compound; system; functional; remark; base-10 logarithm of the Arrhenius A factor for reaction from the adsorbed precursor state in s⁻¹ at 250 °C; log10 k_fwd (k_fwd in s⁻¹, adsorbed reactant) at 250 °C
bare (110) face of tungsten; "reaction Hhfac → C5HF6O2* + H* (by C-H scission; Hhfac = hexafluoroacetylacetone (enol)), 1.13 nm² cell, gas at 10 Pa"; transition-state theory on r²SCAN+rVV10; "this method missed its lab check on sticking probabilities; with estimated vibrations"; 13.8; 3.3
methylated a-SiO2 (SiOCH model) with 2.8 Si-CH3 and 1.4 OH per nm²; reaction O-H* + Ru(cymene)(chd) → O-Ru(chd)(cymene·H)* (Ru(cymene)(chd) = (1,3-cyclohexadiene)(p-cymene)ruthenium), 1.45 nm² cell, gas at 10 Pa; transition-state theory on r²SCAN+rVV10; "this method missed its lab check on sticking probabilities; a lower path may exist; one patch of a glass that a learned potential made; the slab may have a lower form; with estimated vibrations"; 12.0; -3.3
bare (110) face of molybdenum; "reaction [C4H9S]* + Mo(PhEt)2 → [C4H9S]Mo(PhEt)* + PhEt (Mo(PhEt)2 = bis(ethylbenzene)molybdenum) at a full inhibitor layer of butanethiol (bound by BuSH → C4H9S* + ½ H2; 5.9 per nm²), less one molecule per cell,, 1.54 nm² cell, gas at 10 Pa"; transition-state theory on r²SCAN+rVV10; "not checked against measurements; from a constrained structure, not a true saddle; its electronic state is in doubt; with estimated vibrations"; 12.5; -38.5
bare (0001) face of ruthenium; "reaction Hf(OiPr)4 → Hf(OiPr)3* + OiPr* (Hf(OiPr)4 = tetraisopropoxohafnium) at a full inhibitor layer of butanethiol (bound by BuSH → C4H9S* + ½ H2; 5.7 per nm²), 1.57 nm² cell, gas at 10 Pa"; transition-state theory on r²SCAN+rVV10; "not checked against measurements; a surface atom is drawn up, over an unknown barrier; from a constrained structure, not a true saddle; its electronic state is in doubt; with estimated vibrations"; 10.7; -66.2
a-Si3N4 with an areal density of 4.3 per nm² for NH2 and 4.3 per nm² for NH; "reaction Mo(MeCp)(CO)2(NO) → Mo(MeCp)(CO)(NO)* + CO (Mo(MeCp)(CO)2(NO) = dicarbonyl(methylcyclopentadienyl)(nitrosyl)molybdenum) at a full inhibitor layer of acetylacetone (enol) (bound by Hacac + NH2* → C5H7O2* + NH3; 3.4 per nm²), 1.16 nm² cell, gas at 10 Pa"; transition-state theory on r²SCAN+rVV10; "not checked against measurements; from a constrained structure, not a true saddle; its edge-sharing tetrahedra may be unusually reactive; one patch of a glass that a learned potential made; the slab has a lower form; with estimated vibrations"; 12.4; -33.4
bare (111) face of copper; "reaction [CHO2]* + HfCp(NMe2)3 → NMe2* + [CHO2]Hf(C5H5)(NMe2)2* (HfCp(NMe2)3 = (cyclopentadienyl)tris(dimethylamido)hafnium) at a full inhibitor layer of HCOOH (bound by HCOOH → CHO2* + ½ H2; 6.7 per nm²), 1.48 nm² cell, gas at 10 Pa"; transition-state theory on r²SCAN+rVV10; "not checked against measurements; a lower path may exist; a surface atom is drawn up, over an unknown barrier; an unconfirmed saddle; with estimated vibrations"; 12.7; -3.4
amorphous HfO2 with 6.7 OH per nm²; "reaction O-H* + Hf(MeCp)2Me(OMe) → O-Hf(MeCp)2Me* + MeOH (Hf(MeCp)2Me(OMe) = methoxo(methyl)bis(methylcyclopentadienyl)hafnium) at a full inhibitor layer of acetylacetone (enol) (bound by Hacac + OH* → C5H7O2* + H2O; 3.3 per nm²), less one molecule per cell,, 1.19 nm² cell, gas at 10 Pa"; transition-state theory on r²SCAN+rVV10; "not checked against measurements; a spectator ligand has slipped on or left its metal; one patch of a glass that a learned potential made; with estimated vibrations"; 10.8; -10.7